Computed values

1. Ca2YbCd2As2Se2 in R-3m: r²SCAN G 35 GPa, Young's modulus 86 GPa
2. CaEr3Co7Si7 in P4/nmm: GGA-PBEsol G 80 GPa, Young's modulus 192 GPa
3. Ag2CdSn3Se2S6 in R-3m: r²SCAN+rVV10 G 22 GPa, Young's modulus 60 GPa
4. Ti4AlGeSi6 in P-1: r²SCAN G 106 GPa, Young's modulus 253 GPa
5. Y4Te4I in I4/m: r²SCAN G 27 GPa, Young's modulus 68 GPa
6. K2CdH4 in Pnma: r²SCAN G 9 GPa, Young's modulus 23 GPa
7. Zr5Sn4 in P6_3/mcm: r²SCAN G 68 GPa, Young's modulus 170 GPa
8. CsAlTe2 in I-42d: r²SCAN+rVV10 G 11 GPa, Young's modulus 28 GPa
9. Sc4Nb4F27 in P-1: r²SCAN G 34 GPa, Young's modulus 84 GPa
10. Sn2O(SO4) in P-42_1c: r²SCAN G 14 GPa, Young's modulus 35 GPa
11. Ge3SiO8 in P-421m: r²SCAN G 165 GPa, Young's modulus 409 GPa
12. Ge3Mo2O9 in P-1: r²SCAN+U G 106 GPa, Young's modulus 272 GPa